Computed values

crystal  system  theory  remark  result
a-In–Ga–Zn–O with cation ratio In:Ga:Zn = 5:1:6  In atom (bonded to 5 O; 2.88 Å from the defect) at interstitial H (charge -1; as a hydroxyl; nearest metals Zn at 2.3 Å, Zn at 2.6 Å, In at 2.7 Å, In at 2.9 Å and In at 2.9 Å)  HSE06 on r2SCAN geometries  such values missed their lab check, which had only other elements; a learned potential made the glass; it may ionize in a larger cell; metals trap two of the electrons, and in HSE06 such forms are almost never as stable as charge +1; includes a lasting rearrangement of the glass  ¹¹⁵In NMR quadrupolar coupling parameter C_Q -129 MHz
a-In–Ga–Zn–O with cation ratio In:Ga:Zn = 5:1:3  In atom (bonded to 6 O at 2.12 to 2.31 Å), sample 6, generated by quenching, no defect introduced  HSE06 on r2SCAN geometries  such values missed their lab check, which had only other elements; a learned potential made the glass; the sign means little, as η is near 1  ¹¹⁵In NMR quadrupolar coupling parameter C_Q 191 MHz
a-In–Ga–Zn–O with cation ratio In:Ga:Zn = 3:2:1  In atom (bonded to 6 O; 3.96 Å from the defect) at an O vacancy holding one H (charge +1; as H on metal; the missing O was bonded to 2 In, 1 Ga and 1 Zn; nearest metals Ga at 1.9 Å, Zn at 2.1 Å, In at 2.3 Å, In at 2.7 Å and In at 3.2 Å)  r²SCAN  such values missed their lab check, which had only other elements; a learned potential made the glass  ¹¹⁵In NMR quadrupolar coupling parameter C_Q -161 MHz; asymmetry parameter of the nuclear quadrupole interaction 0.39
amorphous In-Ga-Zn oxide (In:Ga:Zn = 3:1:1)  In atom (bonded to 4 O at 2.02 to 2.12 Å), defect-free, quenched sample 7  HSE06 on r2SCAN geometries  such values missed their lab check, which had only other elements; a learned potential made the glass  ¹¹⁵In NMR quadrupolar coupling parameter C_Q -270 MHz
a-In-Ga-O (cation ratio In:Ga = 3:1)  In atom (bonded to 5 O and 1 H; to 6 O without the defect; 2.04 Å from the defect) at interstitial H (charge -1; as H on metal; nearest metals In at 1.8 Å, In at 2.0 Å, Ga at 2.9 Å, In at 3.1 Å and In at 3.3 Å)  LAK on r2SCAN geometries  such values missed their lab check, which had only other elements; a learned potential made the glass; usually not the lowest form at this charge  ¹¹⁵In NMR quadrupolar coupling parameter C_Q -258 MHz
a-In–Ga–Zn–O with cation ratio In:Ga:Zn = 2:1:1  In atom (bonded to 6 O; 3.67 Å from the defect) at an O vacancy (charge 0; the missing O was bonded to 1 In and 2 Ga; nearest metals In at 1.6 Å, Ga at 1.7 Å, Ga at 2.2 Å, Zn at 3.4 Å and Zn at 3.5 Å)  LAK on r2SCAN geometries  such values missed their lab check, which had only other elements; a learned potential made the glass  ¹¹⁵In NMR quadrupolar coupling parameter C_Q 115 MHz
a-In-Ga-O (cation ratio In:Ga = 1:2)  In atom (with a share of the trapped electrons; neighbours O at 2.22, 2.24, 2.25 and 2.31 Å; nearest metal Ga at 2.75 Å; 1.69 Å from the defect) at an O vacancy holding one H (charge -1; as H on metal; the missing O was bonded to 1 In and 2 Ga; nearest metals Ga at 1.6 Å, In at 1.7 Å, Ga at 2.1 Å, Ga at 3.2 Å and Ga at 3.8 Å)  r²SCAN  such values missed their lab check, which had only other elements; a learned potential made the glass; metals trap two of the electrons, and in HSE06 such forms are almost never as stable as charge +1  ¹¹⁵In NMR quadrupolar coupling parameter C_Q -196 MHz; asymmetry parameter of the nuclear quadrupole interaction 0.88
a-In-Ga-O (cation ratio In:Ga = 1:1)  In atom (bonded to 5 O at 2.11 to 2.24 Å), sample 7, generated by quenching, no defect introduced  r²SCAN  such values missed their lab check, which had only other elements; a learned potential made the glass  ¹¹⁵In NMR quadrupolar coupling parameter C_Q 238 MHz; asymmetry parameter of the nuclear quadrupole interaction 0.30
a-In–Ga–Zn–O with cation ratio In:Ga:Zn = 2:3:1  In atom (bonded to 5 O at 2.04 to 2.43 Å), sample 5, generated by quenching, no defect introduced  r²SCAN  such values missed their lab check, which had only other elements; a learned potential made the glass  ¹¹⁵In NMR quadrupolar coupling parameter C_Q 246 MHz; asymmetry parameter of the nuclear quadrupole interaction 0.33
amorphous In-Ga oxide (In:Ga = 2:1)  In atom (bonded to 6 O; 3.56 Å from the defect) at an O vacancy holding one H (charge -1; as H on metal; the missing O was bonded to 1 In and 2 Ga; nearest metals In at 1.7 Å, Ga at 1.9 Å, Ga at 2.4 Å, In at 3.2 Å and Ga at 3.4 Å)  r²SCAN  such values missed their lab check, which had only other elements; a learned potential made the glass; it may ionize in a larger cell; metals trap two of the electrons, and in HSE06 such forms are almost never as stable as charge +1  ¹¹⁵In NMR quadrupolar coupling parameter C_Q 146 MHz; asymmetry parameter of the nuclear quadrupole interaction 0.62
a-In-Zn-O (cation ratio In:Zn = 1:5)  In atom (bonded to 5 O; 2.44 Å from the defect) at an O vacancy (charge +2; the missing O was bonded to 2 In and 2 Zn; nearest metals Zn at 2.0 Å, In at 2.4 Å, Zn at 2.6 Å, In at 2.9 Å and Zn at 3.3 Å)  HSE06 on r2SCAN geometries  such values missed their lab check, which had only other elements; a learned potential made the glass; the sign means little, as η is near 1  ¹¹⁵In NMR quadrupolar coupling parameter C_Q -296 MHz
a-In-Zn-O (cation ratio In:Zn = 2:1)  In atom (bonded to 5 O; 3.85 Å from the defect) at an O vacancy holding two H (charge +2; as one H on metal and a hydroxyl; the missing O was bonded to 1 In and 2 Zn; nearest metals Zn at 1.7 Å, In at 2.1 Å, Zn at 2.5 Å, In at 3.4 Å and In at 3.5 Å)  r²SCAN  such values missed their lab check, which had only other elements; a learned potential made the glass  ¹¹⁵In NMR quadrupolar coupling parameter C_Q -194 MHz; asymmetry parameter of the nuclear quadrupole interaction 0.50
a-In-Zn-O (cation ratio In:Zn = 1:1)  In atom (bonded to 6 O; 3.30 Å from the defect) at an O vacancy holding two H (charge +2; as one H on metal and a hydroxyl; the missing O was bonded to 3 In; nearest metals In at 1.9 Å, In at 2.3 Å, In at 2.7 Å, Zn at 3.3 Å and Zn at 3.4 Å)  r²SCAN  such values missed their lab check, which had only other elements; a learned potential made the glass; includes a lasting rearrangement of the glass  ¹¹⁵In NMR quadrupolar coupling parameter C_Q 110 MHz; asymmetry parameter of the nuclear quadrupole interaction 0.81
a-In-Zn-O (cation ratio In:Zn = 1:2)  In atom (bonded to 5 O; 4.00 Å from the defect) at interstitial H (charge -1; as H on metal; nearest metals Zn at 1.6 Å, Zn at 1.7 Å, In at 2.8 Å, Zn at 2.8 Å and Zn at 3.3 Å)  HSE06 on r2SCAN geometries  such values missed their lab check, which had only other elements; a learned potential made the glass; usually not the lowest form at this charge  ¹¹⁵In NMR quadrupolar coupling parameter C_Q -114 MHz
In₂O₃ with an amorphous structure  In atom (bonded to 6 O; 3.00 Å from the defect) at interstitial H (charge -1; as a hydroxyl; nearest metals In at 2.5 Å, In at 2.6 Å, In at 2.7 Å, In at 2.9 Å and In at 3.0 Å)  LAK on r2SCAN geometries  such values missed their lab check, which had only other elements; a learned potential made the glass; it may ionize in a larger cell; metals trap two of the electrons, and in HSE06 such forms are almost never as stable as charge +1  ¹¹⁵In NMR quadrupolar coupling parameter C_Q 192 MHz
a-In–Ga–Zn–O with cation ratio In:Ga:Zn = 4:1:1  In atom (bonded to 6 O; 3.56 Å from the defect) at an O vacancy (charge +2; the missing O was bonded to 3 In and 2 Zn; nearest metals In at 2.3 Å, Zn at 2.5 Å, In at 2.5 Å, Zn at 2.5 Å and In at 2.6 Å)  HSE06 on r2SCAN geometries  such values missed their lab check, which had only other elements; a learned potential made the glass; includes a lasting rearrangement of the glass  ¹¹⁵In NMR quadrupolar coupling parameter C_Q 93 MHz